With CCSD(T)//ωB97X-D3(BJ), we obtain for the gas-phase DEA channel In(AsH3) + e⁻ → In⁻ + AsH3 (remark: not checked against measurements; an atom's spin-orbit lowering may be too small) a thermochemical threshold energy at 0 K of -0.32 eV.

Calculations on the elementary step AlClF2* → AlF2* + Cl* at the Al/Rh-terminated (110) surface of RhAl with r²SCAN+rVV10//rev-vdW-DF2 (remark: this method puts whole depositions too far uphill) yield a reaction energy (each species adsorbed separately) of -0.11 eV.

Calculations on the Tc–Ag pair (neutral atoms, isolated) (lowest-energy spin-unrestricted solution found) with scalar-relativistic r²SCAN yield a net number of unpaired spins (0.35 Å apart) of 4, a net number of unpaired spins (0.4 Å apart) of 2, a net number of unpaired spins (0.45 Å apart) of 4, a net number of unpaired spins (0.5 Å apart) of 6, a net number of unpaired spins (0.6 Å apart) of 2 and a net number of unpaired spins (0.7 Å apart) of 2.

With PBEsol with a finer k-mesh on r²SCAN+rVV10 geometries, we obtain for a shorted capacitor of wurtzite GaN (0001) between Mo(110) electrodes (8 cation planes thick, bcc Mo strained to fit the film, abrupt single-domain model) (remark: the same calculation in r2SCAN+rVV10 missed its lab check; a band edge is near the Fermi level in r2SCAN+rVV10, so carriers may spill into the film; includes any change in the interface's bonding) a change in the electron barrier on polarization switching (pointing away from the electrode minus toward it) of -1.02 eV.

With PBEsol ΔSCF on r²SCAN+rVV10 geometries, we obtain for a surface Si atom (bonded to 4 Ni and Si, and to Cl of the adsorbate; 0.1 Å above the adsorbate-free surface's top heavy atom) beside adsorbed atomic Cl on pristine (010) facet of Pnma NiSi (smallest lattice constant b) (adsorbed at a surface density of 0.89 × 10¹⁴ per cm²) (remark: its lab check passed, but had no case like this; the thin slab distorts; the surface is metastable, as it has a lower form) a core-level Si 2p3/2 binding energy (from the Fermi level, calibrated to one measured line) of 100.02 eV and a core-level Si 2p3/2 binding-energy shift (relative to the substrate's own line) of 0.25 eV.

Calculations on the reaction SiH3(NiPr2) → SiH2(NiPr2)* + H* (SiH3(NiPr2) = (diisopropylamino)silane) at a full inhibitor layer of (dimethylamino)trimethylsilane (bound by SiMe3(NMe2) → SiC5H14N* + ½ H2; 2.0 per nm²), less one molecule per cell, on bare Mo(110) (1.54 nm² cell, gas at 10 Pa) with transition-state theory on rev-vdW-DF2//r²SCAN+rVV10 (remark: not checked against measurements; an upper limit; other bonds change too; with estimated vibrations) yield a log10 of the net rate per site in s⁻¹, ignoring competing reactions (150 °C) of 4.3, a log10 of the net rate per site in s⁻¹, ignoring competing reactions (250 °C) of 4.3 and a log10 of the net rate per site in s⁻¹, ignoring competing reactions (350 °C) of 4.3.

Calculations on an MFM capacitor at 0 V (ferroelectric: tetragonal P4mm PbTiO3 (001), both electrodes: Pt (001)) (17 cation planes thick, ending in PbO, fcc Pt strained to fit the film, abrupt single-domain model, with Sr in place of all the outermost cations at its top interface, polarized away from the top interface) with TASK on r²SCAN+rVV10 geometries (remark: not checked against measurements) yield a shift of the top interface's electron barrier from the stoichiometric interface's of 0.34 eV.

With CCSD(T)//PBE0-D3(BJ), we obtain for the gas-phase reaction Si(OMe)4 + H2S → Si(OMe)3(SH) + MeOH (remark: not checked against measurements) a reaction enthalpy at 298 K of 60.4 kJ/mol.

Calculations on the reaction O-H* + HfI4 → O-HfI3* + HI at a full inhibitor layer of bis(dimethylamino)dimethylsilane (bound by SiMe2(NMe2)2 + H* → SiC4H12N* + C2H7N; 1.7 per nm²), less one molecule per cell, on amorphous HfO2 with 6.7 OH per nm² (1.19 nm² cell, gas at 10 Pa) with transition-state theory on rev-vdW-DF2//r²SCAN+rVV10 (remark: not checked against measurements; one patch of a glass that a learned potential made; other bonds change too; with estimated vibrations) yield a Arrhenius activation energy of desorption of the gaseous product (250 °C) of 0.50 eV and a log10 of the rate constant of desorption of the gaseous product in s⁻¹ (250 °C) of 10.7.

Calculations on the Ru(CO)5/HCOOH thermal ALD process for Ru on Ru(0001) (doses: 10 Pa for 2 s then 100 Pa for 10 s, with 5 s purges) with a mean-field microkinetic model on r²SCAN+rVV10//rev-vdW-DF2 (worse than guessing on published processes) (remark: this model missed its lab check; the model has no sink for the precursor's carbon, so any that stays limits growth) yield a lowest temperature of the ALD window (scanned from 50 to 400 °C) of 75 °C.

Calculations on the gas-phase reaction SiMe3(OMe) → SiMe3 + OMe with a collision-limit estimate on ωB97M(2)//PBE0-D3(BJ) (remark: not checked against measurements) yield a log10 of an upper bound on the high-pressure rate constant in s⁻¹ (200 °C) of -35.8, a log10 of an upper bound on the high-pressure rate constant in s⁻¹ (300 °C) of -26.3 and a log10 of an upper bound on the high-pressure rate constant in s⁻¹ (400 °C) of -19.6.

Calculations on N_Sb in InSb with DD-RSH-CAM (remark: this charge state isn't settled) yield a distance from the N atom to its nearest neighbour, In (charge 0) of 2.30 Å and a displacement of the N atom from the lattice site (charge 0) of 0.00 Å.

With PBEsol on rescaled r²SCAN geometries, we obtain for a neutral Si vacancy in WSi2 (I4/mmm) (removed Si referred to the pure element) (remark: not checked against measurements; vacancy energies converge slowly with the cell's size in this crystal) a defect formation energy of 2.23 eV.

Calculations on the aqueous cleavage of the Sc-N bond of Sc(OH)2(H2O)-NHSc(OH)2(H2O) (a cluster model of ScN) by HF (3 further explicit waters, etchant at 1 mol/L, a path on which the metal first binds the new group) with ωB97M-V/SMD//B3LYP-D4 (remark: this method missed its lab check; includes the metal's uptake of water; the metal may hold too few waters; forms with a further bridge, which can be much lower, were left out) yield an electronic energy of the reactant complex relative to the separated reactants of -181.2 kJ/mol, an electronic energy of the first transition state relative to the separated reactants (Sc-F forms) of -127.6 kJ/mol, an electronic energy of the intermediate relative to the separated reactants (with the bond whole and a new group other than water on the metal) of -206.6 kJ/mol, an electronic energy of the second transition state relative to the separated reactants (Sc-N breaks and H transfer) of -131.8 kJ/mol and an electronic energy of the product complex relative to the separated reactants of -232.8 kJ/mol.

With RPBE//rev-vdW-DF2, we obtain for the reaction TiF4* + AlCl3* → AlCl3F* + TiF3* on Al-terminated Al3Ti(110) (remark: this method puts whole depositions too far uphill) a reaction energy (each species adsorbed separately) of 0.90 eV.

With r²SCAN molecular dynamics, we obtain for the recoil ejection of H from the surface of β-Si3N4(0001) with 6.0 F and 6.0 NH per nm² (5.455 eV H recoil perpendicular to and away from the surface, site 0.45 Å below the outermost atom, 1 H–N surface bond, cell area 1.50 nm², 0 K, one run) a greatest force pulling the H back of 5.43 eV/Å, a rise of the H at the greatest force of 0.44 Å, an angle of its flight from the normal (as the H comes clear) of 32 degrees, a kinetic energy of its lateral motion (as the H comes clear) of 0.08 eV, a kinetic energy of the slab (as the H comes clear) of 0.13 eV and a largest displacement in the slab (as the H comes clear) of 0.11 Å.

With CCSD(T)//ωB97X-D3(BJ), we obtain for gaseous GeH2(AsH3) (name: (arsine)dihydridogermanium) (remark: not checked against measurements) a vertical ionization energy of 8.34 eV, an adiabatic ionization energy of 7.65 eV, an adiabatic electron affinity (the anion is rearranged) of 0.67 eV and an anion vertical detachment energy (the anion is rearranged) of 1.88 eV.

Calculations on glide on (10-10) with slip vector 1/3[-12-10] in CdS (P6_3mc) (cut at d = 2.36 Å, in-plane biaxial strain ε∥ = −2% (tension positive)) with DFT-r2SCAN (remark: not checked against measurements) yield a unstable stacking fault energy (relaxed only along the normal) of 470 mJ/m², a fraction of the slip at the energy's maximum (relaxed only along the normal) of 0.5 and a greatest restoring stress (relaxed only along the normal) of 3.84 GPa.

With HSE06 + one-dimensional multiphonon theory, we obtain for Se_O in alpha-Al2O3 (total magnetic moment 1 μB for q = +3 and 0 μB for q = +2, metastable configuration at q = +3) (remark: one charge is never the lowest (negative U); the repulsion is overstated; such values missed their lab check badly, and real capture can be far faster) a direct multiphonon capture cross-section at 300 K (hole capture at charge +2) of 8.8e-20 cm², a direct multiphonon capture cross-section at 150 K (hole capture at charge +2) of 2.5e-21 cm², a direct multiphonon capture cross-section at 450 K (hole capture at charge +2) of 4.3e-19 cm², a direct multiphonon capture coefficient at 300 K (hole capture at charge +2) of 7e-13 cm³/s and an activation energy of the capture cross-section near 300 K (hole capture at charge +2) of 0.11 eV.

Calculations on gaseous NbCl4 (name: niobium tetrachloride) with CCSD(T)//ωB97X-D3(BJ) (remark: not checked against measurements) yield a vertical ionization energy of 7.93 eV, an adiabatic ionization energy of 7.74 eV, a vertical electron affinity of 2.12 eV, an adiabatic electron affinity of 2.58 eV and an anion vertical detachment energy of 2.92 eV.

Calculations on the removal of one surface atom as SiH4(g) on monolayer H-terminated Si(111) (one H per top Si atom) after uptake of a further 3.5 H atoms per nm² (in-plane supercell area: 1.15 nm2) with r²SCAN+rVV10 (remark: not checked against measurements; a rebuilt layer, which a real surface needn't reach; an upper bound) yield a removal energy (at the easiest site found, with any ligands taken from the surface) of 1.41 eV.

Calculations on gaseous SiMe(NCO) (name: (isocyanato)(methyl)silicon) with binary-encounter-Bethe (BEB) theory on Hartree-Fock orbitals with an ωB97M-V threshold (remark: not checked against measurements) yield a total electron-impact ionization cross section at 10 eV of 0.305 Å², a total electron-impact ionization cross section at 12 eV of 0.765 Å², a total electron-impact ionization cross section at 15 eV of 1.63 Å², a total electron-impact ionization cross section at 20 eV of 3.67 Å², a total electron-impact ionization cross section at 30 eV of 6.85 Å² and a total electron-impact ionization cross section at 50 eV of 9.51 Å².

Calculations on the reaction O-H* + Hf(NMe2)4 → O-Hf(NMe2)3* + HNMe2 (Hf(NMe2)4 = tetrakis(dimethylamido)hafnium) at a full inhibitor layer of benzotriazole (bound by benzotriazole + OH* → C6H4N3* + H2O; 2.1 per nm²), less one molecule per cell, on amorphous SiO2 with 4.1 OH per nm² (1.45 nm² cell, gas at 10 Pa) with transition-state theory on rev-vdW-DF2//r²SCAN+rVV10 (remark: not checked against measurements; one patch of a glass that a learned potential made; the reference layer relaxed to a lower form; the slab has a lower form; with estimated vibrations) yield a log10 of the rate constant of the reaction from the adsorbed state in s⁻¹ (250 °C) of 9.2.

With DFT-r2SCAN, we obtain for interstitial W in wurtzite GaN (P63mc) (net spin 0 μB at charge +6 and 1 μB at charge +5, in a metastable form at charge +5) (remark: the same atoms are lower as another defect; an unsure charge correction; one charge would lose its carrier to a band) a mass-weighted displacement ΔQ between the charge states (+6/+5) of 2.79 amu^½ Å and a largest displacement of an atom between the charge states (+6/+5) of 0.16 Å.